ωB97M-V//r2SCAN+rVV10 run on thiophene adsorbed on diamond(100)-(2×1), with one H on each dimer atom, coverage 0.99 per nm², intact (remark: not checked against measurements) finished: electronic adsorption energy ΔE_ads, exothermic negative = -0.45 eV
rev-vdW-DF2 run on reaction Ti(NH3)CpCl3* → Ti(HCl)(NH2)CpCl2* on N/Ti-terminated TiN(100) (remark: this method puts whole depositions too far uphill) finished: reaction energy with each species adsorbed separately = 1.16 eV
HSE run on 3C-SiC (F-43m), O on C's site next to a vacancy of Si, 3C polytype, charge +1, spin 3/2, about C3v symmetry, nucleus: O with 3 Si at 1.84 to 1.85 Å, part of the defect, 3.5 Å from the atom with the most spin (remark: a state with opposed spins is lower; not HSE06's ground state) finished: ¹⁷O principal hyperfine coupling constant (smallest in magnitude) = -1.37 MHz, intermediate-magnitude principal value of the ¹⁷O hyperfine tensor = -1.37 MHz, principal component of A(¹⁷O) with the largest absolute value = -3.50 MHz, core spin-polarisation contribution to A_iso(¹⁷O) = 0.59 MHz
HSE06 on r2SCAN geometries run on a-InGaZnO4 (cooling rate 270 K/ps), O atom (bonded to 1 In and 2 Ga at 1.80 to 2.38 Å), defect-free, quenched sample 1 (remark: such values missed their lab check; a learned potential made the glass) finished: C_Q(¹⁷O) = 4.79 MHz